Simulation summary

According to MS0, TiNbF6 in Fm-3m has a calculated band gap of 0.00 eV.
At the DFT-LDA level, CsRbSnI6 in P42/mmc shows an energy of formation of -1.27 eV per atom.
According to SCAN0, Rb3Cs3Cd6AsP5 in P31m has a calculated smallest direct gap of 1.597 eV.
At the HSE level, Co5SnAs2 in Immm (remark: doubtful) shows a volume of 14.5 Å³ per atom.
At the PET-OMat-S (machine-learned potential) level, Pb3Cd3S2Se4 in P-3m1 shows a volume of 25.8 Å³ per atom.
According to vdW-DF-cx, Ga2AlN2Sb in P63mc (at 1.5 GPa) (remark: doubtful) has a density of states within about 0.4 eV of the Fermi level of 0.192 states/eV per atom.
According to vdW-DF2, TaTiMo5Pd in Immm (on the lattice of TaTiNb5Pd) has a density of states within about 0.2 eV of the Fermi level of 1.074 states/eV per atom.
According to GGA-PBEsol, Pb6CdSTe6 in R3m (+1% biaxial strain in the (0001) plane, other dimensions held) has a calculated band gap of 0.52 eV.
At the HSE level, Sr2OTe in P4/nmm (at 6 GPa) shows a calculated smallest direct gap of 2.580 eV and a median energy of the optical transitions of 6.843 eV.
According to GGA-PBEsol, Na2HgSnS2Te2 in Fmm2 (+1% uniaxial strain along [001]) has a volume of 32.0 Å³ per atom.
According to GGA-PBEsol, ordered Mg0.5Zn0.5Se0.5Te0.5 in Pmm2 has an elastic Debye temperature of 220.6 K.
According to r²SCAN, Ga3SbN2As2 in Pm has a volume of 19.3 Å³ per atom.